- Sc6AgTe2 [P-62m]: r2SCAN ⟨q_Bader⟩(Sc) 1.15 e, ⟨q_Bader⟩(Ag) -2.95 e, ⟨q_Bader⟩(Te) -1.98 e
- Y2Rh5InAl2 [#127]: r2SCAN ⟨q_Bader⟩(Y) 1.72 e, ⟨q_Bader⟩(Rh) -1.52 e, ⟨q_Bader⟩(In) 0.48 e, ⟨q_Bader⟩(Al) 1.83 e
- Y3Zn9Al2 [#71]: r2SCAN ⟨q_Bader⟩(Y) 1.63 e, ⟨q_Bader⟩(Zn) -0.66 e, ⟨q_Bader⟩(Al) 0.54 e
- CdPtBr5 [#15]: r2SCAN+rVV10 ⟨q_Bader⟩(Cd) 1.06 e, ⟨q_Bader⟩(Pt) 0.54 e, ⟨q_Bader⟩(Br) -0.32 e
- Ba3In2Ga4 [#156]: r2SCAN ⟨q_Bader⟩(Ba) 1.26 e, ⟨q_Bader⟩(In) -0.57 e, ⟨q_Bader⟩(Ga) -0.66 e
- Na3BN2 [#14]: r2SCAN ⟨q_Bader⟩(Na) 0.83 e, ⟨q_Bader⟩(B) 2.05 e, ⟨q_Bader⟩(N) -2.28 e
- CeAuGe [#186]: r2SCAN ⟨q_Bader⟩(Ce) 1.62 e, ⟨q_Bader⟩(Au) -1.06 e, ⟨q_Bader⟩(Ge) -0.57 e
- MoPd4Cu [#47]: r2SCAN ⟨q_Bader⟩(Mo) 0.91 e, ⟨q_Bader⟩(Pd) -0.29 e, ⟨q_Bader⟩(Cu) 0.25 e
- NaCmPo2 [#166]: r2SCAN+rVV10 ⟨q_Bader⟩(Na) 0.85 e, mean net Bader charge per curium atom 1.58 e, ⟨q_Bader⟩(Po) -1.21 e
- CaNi2Si3 [#12]: r2SCAN ⟨q_Bader⟩(Ca) 1.35 e, ⟨q_Bader⟩(Ni) -0.66 e, ⟨q_Bader⟩(Si) -0.01 e
- Cr3Nb6O11 [#164]: r2SCAN+U ⟨q_Bader⟩(Cr) 1.59 e, ⟨q_Bader⟩(Nb) 1.63 e, ⟨q_Bader⟩(O) -1.32 e
- ordered MnTe0.75Se0.25 [#187]: r2SCAN ⟨q_Bader⟩(Mn) 1.04 e, ⟨q_Bader⟩(Te) -1.00 e, ⟨q_Bader⟩(Se) -1.15 e
- NaMg4Os2H13 [P63/mmc]: r2SCAN ⟨q_Bader⟩(Na) 0.85 e, ⟨q_Bader⟩(Mg) 1.70 e, ⟨q_Bader⟩(Os) -0.44 e, ⟨q_Bader⟩(H) -0.52 e
- La2MgCo [#12]: r2SCAN ⟨q_Bader⟩(La) 0.74 e, ⟨q_Bader⟩(Mg) 0.04 e, ⟨q_Bader⟩(Co) -1.52 e
- Pd5GeP [#123]: r2SCAN ⟨q_Bader⟩(Pd) -0.09 e, ⟨q_Bader⟩(Ge) 0.41 e, ⟨q_Bader⟩(P) 0.05 e
- Sr2Rh4Sn3Bi [P-4m2]: r2SCAN ⟨q_Bader⟩(Sr) 1.43 e, ⟨q_Bader⟩(Rh) -0.90 e, ⟨q_Bader⟩(Sn) 0.23 e, ⟨q_Bader⟩(Bi) 0.08 e